Calculated properties

At the HSE06 hybrid DFT level, the (001) surface of RuPS [P21/c] (5.4 Å film) shows a calculated minimum direct band gap of 0.711 eV. According to HISS, a (10-10)-oriented surface of PdBaO3 [P63mc] (14.7 Å thick film) has a calculated minimum direct band gap of 4.368 eV. According to HSE06 hybrid DFT, a (001)-oriented surface of SiSn [I213] (H-passivated thin film, t = 7.1 Å) has a calculated minimum direct band gap of 0.898 eV. At the HSE06 hybrid DFT level, a (100)-oriented surface of Zn4HgTe5 [Imm2] (6.5 Å thick film) shows a calculated minimum direct band gap of 2.320 eV. According to DFT-LDA, Cd3MgS3Se [P3m1] has a calculated minimum direct band gap of 0.763 eV. At the HISS level, a two-dimensional crystal of Mo2Sn2S5Se3 [Cm] (2L) shows a calculated minimum direct band gap of 0.845 eV. According to HSE06 hybrid DFT, a (100)-oriented surface of Al2GaBN4 [I-4] (4.2 Å thick film) has a calculated minimum direct band gap of 2.615 eV. According to HSE06 hybrid DFT, BiCaO2Cl [P21/m] has a calculated minimum direct band gap of 5.019 eV.